DFT results

According to r2SCAN+rVV10, InAsO4 [Pbcn] has a magnetic moment of 0.00 μB/atom.
At the the study of a defect (r2SCAN, against HSE06's band edges, with one trapped carrier's self-interaction removed) level, Be on Al's site in ZnAlON [R32] shows a dopant's formation energy in mid-gap of 1.93 eV.
At the DFT (r2SCAN) level, the rubidium copper iodide RbCu2I3 [Cmcm, #63] shows a volume of 34.7 Å³/atom.
At the DFT (r2SCAN) level, InAlF4 [Cc] shows a calculated least direct gap of 3.00 eV.
According to DFT (r2SCAN), the (100) surface of MnRhGe [Pnma] has a work function of 4.08 eV.
According to DFT (r2SCAN), the thulium nickel silicide Tm3Ni6Si2 [Im-3m, #229] has a formation energy of -0.70 eV/atom.
At the hybrid DFT (HSE06) level, CsOH·3H2O [P2_1/c, #14] shows a calculated band gap of 6.51 eV.
At the HSE06 (on a learned potential's structures, which DFT didn't relax again where its forces were small, with any size correction from that potential's own relaxations, and in HSE06's lattice) level, Li4TeO5 [P-1, #2] (ion: Cu, by: interstitial, directions: 1) shows a migration barrier for interstitial Cu along the easiest path, by HSE06 of 0.61 eV.
At the r2SCANh level, the thallium magnesium beryllium sulfide TlMg7Be8S16 [P-4, #81] shows a calculated band gap with spin-orbit coupling of 1.31 eV, a density of 2.70 g/cm³ and an energy above competing phases of 93 meV/atom.
According to DFT (r2SCAN), the (130) surface of Ti4Ni5Sb5 [I-4] (no spin) has a surface energy of 1.66 J/m2.
At the hybrid DFT (HSE06) level, the cadmium zinc tin nitride CdZn2Sn3N6 [I-42d, #122] shows a calculated band gap of 0.98 eV.
According to DFT (r2SCAN), a (01-18) slab of Pd2GaSn3 intermetallic [R3m, #160] has a surface energy of 0.70 J/m2.